CoSi2 (Fm-3m), H migration by the interstitial mechanism, no tunneling, under 1 bar of H2, as if the solution stayed dilute and no compound formed by PBEsol + harmonic transition-state theory on rescaled r2SCAN geometries and vibrations (remark: not checked against measurements) => log10 of the permeability in atoms/(m s) (100 °C) 6.0, log10 of the permeability in atoms/(m s) (400 °C) 11.8, log10 of the permeability in atoms/(m s) (800 °C) 14.5
MoP (P-6m2), N migration by the interstitial mechanism, in the fastest direction, within the (001) plane, under 1 bar of N2, as if the solution stayed dilute and no compound formed by r2SCAN + harmonic transition-state theory (remark: not checked against measurements) => log10 of the permeability in atoms/(m s) (100 °C) -46.3, log10 of the permeability in atoms/(m s) (400 °C) -17.6, log10 of the permeability in atoms/(m s) (800 °C) -4.3
VSi2 (P6222), F migration by the interstitial mechanism, in the fastest direction, along [001], under 1 bar of F2, as if the solution stayed dilute and no compound formed by r2SCAN+rVV10 + harmonic transition-state theory on rescaled r2SCAN geometries and vibrations (remark: not checked against measurements; reaching this path from the most stable site may cost more) => log10 of the permeability in atoms/(m s) (100 °C) -7.8, log10 of the permeability in atoms/(m s) (400 °C) 3.8, log10 of the permeability in atoms/(m s) (800 °C) 9.2
vanadium (Im-3m), diffusion of interstitial Cl, at 1 bar Cl2, assuming a dilute solution and no compound formation by RPBE + harmonic transition-state theory on rescaled r2SCAN geometries and vibrations (remark: not checked against measurements; run without spin, though r2SCAN would give the crystal moments) => log10 of the permeability in atoms/(m s) (100 °C) -11.6, log10 of the permeability in atoms/(m s) (400 °C) 1.4, log10 of the permeability in atoms/(m s) (800 °C) 7.4
rhodium aluminide (Pm-3m), diffusion of interstitial P, in 1 bar PH3 + 1 bar H2, dilute limit assumed, compound phases excluded by r2SCAN+rVV10 + harmonic transition-state theory on rescaled r2SCAN geometries and vibrations (remark: not checked against measurements; the small cell strains the interstitial, raising its energy; the small cell strains the saddle, raising its energy) => log10 of the permeability in atoms/(m s) (100 °C) -62.5, log10 of the permeability in atoms/(m s) (400 °C) -24.3, log10 of the permeability in atoms/(m s) (800 °C) -6.5
molybdenum disilicide (I4/mmm), diffusion of interstitial F, highest-D direction, (001) in-plane, exposed to HF and H2 each at 1 bar, Henrian behavior and no compound precipitation assumed by PBEsol + harmonic transition-state theory on rescaled r2SCAN geometries and vibrations (remark: not checked against measurements) => log10 of the permeability in atoms/(m s) (100 °C) -58.4, log10 of the permeability in atoms/(m s) (400 °C) -24.4, log10 of the permeability in atoms/(m s) (800 °C) -8.5
W (Pm-3n), Cl migration by the interstitial mechanism, under 1 bar of Cl2, as if the solution stayed dilute and no compound formed by r2SCAN+rVV10 + harmonic transition-state theory on rescaled r2SCAN geometries and vibrations (remark: not checked against measurements) => log10 of the permeability in atoms/(m s) (100 °C) -80.6, log10 of the permeability in atoms/(m s) (400 °C) -36.8, log10 of the permeability in atoms/(m s) (800 °C) -16.4
niobium metal (Im-3m), diffusion of interstitial Cl, in 1 bar HCl + 1 bar H2, dilute limit assumed, compound phases excluded by PBEsol + harmonic transition-state theory on rescaled r2SCAN geometries and vibrations (remark: not checked against measurements) => log10 of the permeability in atoms/(m s) (100 °C) -21.8, log10 of the permeability in atoms/(m s) (400 °C) -4.5, log10 of the permeability in atoms/(m s) (800 °C) 3.6
tungsten mononitride (Pm-3m), diffusion of interstitial O, resting configuration: O substitutes for N and expels it, in 1 bar H2O + 1 bar H2, ideal dilute solution without compound formation by r2SCAN+rVV10 + harmonic transition-state theory on rescaled r2SCAN geometries and vibrations (remark: not checked against measurements; the lowest interstitial has a host atom off its site, which may take a high barrier to reach; in the undisturbed crystal it would dissolve less, bind to vacancies much more strongly and perhaps move faster; one hop wasn't confirmed by a DFT saddle, so a barrier may be higher; a lower path may have been missed; reaching this path from the most stable site may cost more) => log10 of the permeability in atoms/(m s) (100 °C) -59.2, log10 of the permeability in atoms/(m s) (400 °C) -23.8
platinum dialuminide (Fm-3m), diffusion of interstitial Ar, Ar replacing Pt at rest, the Pt atom kicked out, gas reference Ar at 1 bar, dilute, no compounds formed by r2SCAN + harmonic transition-state theory (remark: not checked against measurements; the lowest interstitial has a host atom off its site, which may take a high barrier to reach; in the undisturbed crystal it would dissolve less, bind to vacancies much more strongly and perhaps move faster; the saddle has a very soft mode, so its vibrations are rough; one saddle of the network is mostly a move of host atoms, with an assumed prefactor; reaching this path from the most stable site may cost more) => log10 of the permeability in atoms/(m s) (100 °C) -71.7, log10 of the permeability in atoms/(m s) (400 °C) -32.5, log10 of the permeability in atoms/(m s) (800 °C) -14.3
cobalt monosilicide (P2_13), diffusion of interstitial Br, Br kicks out Co and occupies its site during migration, P_HBr = P_H2 = 1 bar, extrapolated from infinite dilution, ignoring compound phases by r2SCAN + harmonic transition-state theory (remark: not checked against measurements; the small cell strains the interstitial, raising its energy; the small cell strains the saddle, raising its energy; one saddle of the network is mostly a move of host atoms, with an assumed prefactor; an unconverged hop may be higher) => log10 of the permeability in atoms/(m s) (100 °C) -155.1, log10 of the permeability in atoms/(m s) (400 °C) -78.7, log10 of the permeability in atoms/(m s) (800 °C) -43.3
titanium monocarbide (Fm-3m), diffusion of interstitial He, He replacing C at rest, the C atom kicked out, gas reference He at 1 bar, dilute, no compounds formed by r2SCAN+rVV10 + harmonic transition-state theory on rescaled r2SCAN geometries and vibrations (remark: not checked against measurements; reaching this path from the most stable site may cost more) => log10 of the permeability in atoms/(m s) (100 °C) -66.1, log10 of the permeability in atoms/(m s) (400 °C) -29.4, log10 of the permeability in atoms/(m s) (800 °C) -12.4